{"formula": "IrMnZr", "sg": "#74", "case": "biaxially strained by +1.5% in the (001) plane", "xc": "PBEsol", "longest distance from Ir to its first shell of neighbours [Å]": 3.001, "strain normal to the (001) plane [%]": -1.316}
{"formula": "CoIrLa", "sg": "#74", "case": "at 5 GPa", "xc": "r2SCAN", "longest distance from Ir to its first shell of neighbours [Å]": 3.070, "change in volume [%]": -2.995}
{"formula": "Ir2NiSe4", "sg": "#12", "case": "uniaxially strained by -0.8% along [001]", "xc": "r2SCAN", "longest distance from Ir to its first shell of neighbours [Å]": 2.786}
{"formula": "orthorhombic iridium monosilicide", "case": "uniaxially strained by +3% along [010]", "xc": "r2SCAN", "longest distance from Ir to its first shell of neighbours [Å]": 2.575, "mean transverse strain [%]": -0.971}
{"formula": "Hf2FeIr3", "sg": "Cmmm", "case": "+1.5% uniaxial strain along [001]", "xc": "PBEsol", "longest distance from Ir to its first shell of neighbours [Å]": 2.938, "mean transverse strain [%]": -0.698}
{"formula": "Co5IrTi6", "sg": "#71", "case": "uniaxially strained by -1% along [010]", "xc": "PBEsol", "longest distance from Ir to its first shell of neighbours [Å]": 2.965, "mean transverse strain [%]": 0.357}
{"formula": "Fe5Ir", "sg": "#65", "case": "at 7.5 GPa", "xc": "PBEsol", "longest distance from Ir to its first shell of neighbours [Å]": 2.477, "change in volume [%]": -3.306}
{"formula": "Ir7Nb5", "sg": "#25", "case": "at 4 GPa", "xc": "r2SCAN", "longest distance from Ir to its first shell of neighbours [Å]": 2.904, "change in volume [%]": -1.363}
{"formula": "Ca2Ir2Al", "sg": "Immm", "case": "+0.75% uniaxial strain along [001]", "xc": "r2SCAN", "longest distance from Ir to its first shell of neighbours [Å]": 2.603, "mean transverse strain [%]": -0.135}
{"formula": "iridium(IV) fluoride", "sg": "#43", "case": "at 2.5 GPa", "xc": "r2SCAN", "longest distance from Ir to its first shell of neighbours [Å]": 2.004, "change in volume [%]": -5.188}
{"formula": "BaIr2Tl5", "sg": "Immm", "case": "at 4.5 GPa", "xc": "r2SCAN", "longest distance from Ir to its first shell of neighbours [Å]": 2.872, "change in volume [%]": -6.827}
{"formula": "Cu3IrTa4", "sg": "#47", "case": "uniaxially strained by +2.25% along [010]", "xc": "r2SCAN", "longest distance from Ir to its first shell of neighbours [Å]": 2.809, "mean transverse strain [%]": -0.917}
{"formula": "Co3Ir2Si5", "sg": "C2/m", "case": "-1.6% uniaxial strain along [100]", "xc": "r2SCAN", "longest distance from Ir to its first shell of neighbours [Å]": 2.815, "mean transverse strain [%]": 0.639}
{"formula": "Ga4IrPtSr2", "sg": "#38", "case": "biaxially strained by -0.75% in the (001) plane", "xc": "r2SCAN", "longest distance from Ir to its first shell of neighbours [Å]": 2.550, "strain normal to the (001) plane [%]": 0.622}
{"formula": "AlIr6Zn5", "sg": "#71", "case": "uniaxially strained by +1% along [100]", "xc": "r2SCAN", "longest distance from Ir to its first shell of neighbours [Å]": 2.620, "mean transverse strain [%]": -0.289}
{"formula": "TaIr2", "sg": "Cmmm", "xc": "r2SCAN", "longest distance from Ir to its first shell of neighbours [Å]": 2.886}
{"formula": "C4H20Cl6Ir2O6", "sg": "#2", "xc": "HSE06+D3", "longest distance from Ir to its first shell of neighbours [Å]": 2.621}
{"formula": "Y7Ir2Te2", "sg": "Imm2", "case": "+1.5% biaxial strain in the (010) plane", "xc": "r2SCAN", "longest distance from Ir to its first shell of neighbours [Å]": 3.132, "strain normal to the (010) plane [%]": -1.341}
{"formula": "IrN2", "sg": "P21/c", "case": "-0.5% uniaxial strain along [010]", "xc": "HSE06", "longest distance from Ir to its first shell of neighbours [Å]": 2.100, "mean transverse strain [%]": 0.068}
{"formula": "IrNiPd4", "sg": "#38", "case": "biaxially strained by -0.75% in the (001) plane", "xc": "PBEsol", "longest distance from Ir to its first shell of neighbours [Å]": 2.724, "strain normal to the (001) plane [%]": 0.778}
{"formula": "BaIn2Ir", "sg": "#63", "case": "at 2 GPa", "xc": "r2SCAN", "longest distance from Ir to its first shell of neighbours [Å]": 3.420, "change in volume [%]": -4.009}
{"formula": "Ir8Ni3", "sg": "#12", "case": "at 5 GPa", "xc": "r2SCAN", "longest distance from Ir to its first shell of neighbours [Å]": 2.711, "change in volume [%]": -1.426}
{"formula": "B19 IrW", "case": "uniaxially strained by -1.2% along [001]", "xc": "r2SCAN", "longest distance from Ir to its first shell of neighbours [Å]": 2.798, "mean transverse strain [%]": 0.288}
{"formula": "Hf2TiIrO8", "sg": "C2/m", "case": "-3% biaxial strain in the (001) plane", "xc": "r2SCAN", "longest distance from Ir to its first shell of neighbours [Å]": 2.035, "strain normal to the (001) plane [%]": 3.941}